{"compound": "Ba2CuWO6", "space_group": "I4/mmm", "system": "neutral F interstitial, 30-atom cell", "method": "DFT-PBEsol", "electronic density of states near the Fermi level (within about 0.4 eV) [states/eV per atom]": 0.124, "spin polarization P close to the Fermi level [%]": -71.84, "total magnetization of the cell [μB]": 1.995, "largest on-site spin moment [μB]": 0.499}
{"compound": "FeNi2Rh", "space_group": "I4/mmm", "system": "neutral rhodium vacancy, 36-atom host supercell", "method": "DFT-r2SCAN", "average outward relaxation of the first-neighbor shell around the defect [Å]": -0.039, "largest displacement magnitude among host-lattice atoms [Å]": 0.113}
{"compound": "Hf2Nb2S3SeTe4", "space_group": "P1", "method": "rVV10", "remark": "doubtful: the average over energy may be far from the value at the Fermi level itself, and can even change the other way", "electronic density of states near the Fermi level (within about 0.4 eV) [states/eV per atom]": 0.518}
{"compound": "orthorhombic NiSi", "space_group": "Pnma", "system": "(001)-oriented surface, 11.0 Å thick layer", "method": "r²SCAN+rVV10", "electronic density of states near the Fermi level (within about 0.2 eV) [states/eV per atom]": 0.348}